Calculations on a dangling bond on an As atom back-bonded to two Ga atoms close to the As-terminated GaAs(001)/Al2O3 interface (0.7 Å into the GaAs from interface 1, the upper As-terminated (001) face of GaAs against Al2O3, total charge +1, reaction: As-H + H in a bond of the channel → bare As + H2) with DFT (r2SCAN) (remark: one path at one site in one model; the bonds that change differ from those named; an end point may not be fully relaxed; the path dips below its start; the reactants have a lower arrangement; not checked against measurements) yield an initial-state energy relative to an isolated neutral dangling bond, gas-phase H2 and a hole at the valence-band maximum of GaAs of 0.12 eV.